DFT-r2SCAN run on tetragonal LiFeH2 (P4/mmm) finished: net magnetic moment = 0.60 μB per atom
DFT-PBE run on orthorhombic ScNiSi2 (Cmcm) finished: net magnetic moment = 0.00 μB per atom
DFT-r2SCAN run on Co2H3 (C2/m) finished: formation energy = 0.15 eV per atom
r²SCANh run on Ca2YSbO6 (R3) finished: calculated least direct gap = 5.83 eV, calculated band gap with spin-orbit coupling = 5.58 eV, density = 4.81 g/cm³, energy above competing phases = 22 meV/atom
HSE06+D3 run on rhombohedral BiGaO3 (R3c) finished: volume = 11.7 Å³ per atom
DFT-r2SCAN run on cubic Ta3Sb (Pm-3n) finished: shear modulus = 92 GPa, Young's modulus = 238 GPa
r²SCAN+rVV10 run on triclinic TiCCl4F4 (P-1) finished: density = 2.47 g/cm³, energy above competing phases = 43 meV/atom
DFT-PBE run on rhombohedral Cs2Au3S2F (R-3m) finished: volume = 32.9 Å³ per atom
DFT-r2SCAN run on orthorhombic Na3Fe2N4 (Pnma) finished: formation energy = -0.16 eV per atom
DFT-HSE06 run on monoclinic Na2ScInBr6 (C2/m) finished: calculated least direct gap = 2.48 eV
DFT-r2SCAN run on titanite-type CaAlTaO5 finished: density = 5.41 g/cm³, energy above competing phases = 6 meV/atom, cohesive energy = 6.78 eV/atom
DFT-HSE06 run on orthorhombic BaSbO2Cl (Cmcm) finished: calculated least direct gap = 4.05 eV
DFT-r2SCAN run on orthorhombic CsKCoO3 (Ama2) finished: largest atomic moment = 2.75 μB, magnetisation = 0.00 T, lead of parallel spins over the best other order = -321 meV per magnetic atom
r²SCAN+rVV10 run on Tl2BaSnSe4 (I-42m) finished: density = 6.77 g/cm³, cohesive energy = 3.62 eV/atom
DFT-r2SCAN run on rhombohedral Li5Pt2 (R-3m) finished: formation energy = -0.47 eV per atom
G0W0 from r²SCAN run on Ba2NH (R-3m) finished: calculated excess of the least direct gap over the band gap by G0W0, before the exciton = 0.29 eV
RPBE run on monoclinic ThZrO4 (C2/c), compare: mixture finished: volume in RPBE = 14.13 Å³ per atom, formation energy in RPBE = -3.435 eV per atom
DFT-r2SCAN run on VRh2Pd2 (Cmmm) finished: volume = 14.0 Å³ per atom
r²SCAN+U run on CaCoF4 (C2/c) finished: net magnetic moment = 0.00 μB per atom
r²SCAN+rVV10 run on monoclinic RuBrCl7 (C2) finished: largest atomic moment = 1.18 μB, magnetisation = 0.00 T, lead of parallel spins over the best other order = -1 meV per magnetic atom
DFT-r2SCAN run on tetragonal Pd5Be2Tl (P4/mmm) finished: bulk modulus = 158 GPa
r²SCAN+rVV10 run on orthorhombic MnGa2 (Cmmm) finished: largest atomic moment = 3.19 μB, size of the spin polarisation at Fermi level = 6 %
DFT-HSE06 run on La4Cu2O4S3 (I4/mmm) finished: calculated least direct gap = 3.06 eV
r²SCAN+rVV10 run on trigonal CsPb2ScO6 (P-31m) finished: volume = 20.2 Å³ per atom